Simulation summary

a-InGaZnO₄ (cooling rate 270 K/ps), O atom (bonded to 1 In, 1 Ga and 2 Zn at 1.85 to 2.41 Å), no defects, quench #8
functional: LAK on r2SCAN geometries
remark: such values missed their lab check; a learned potential made the glass
quadrupole coupling C_Q of ¹⁷O: -2.32 MHz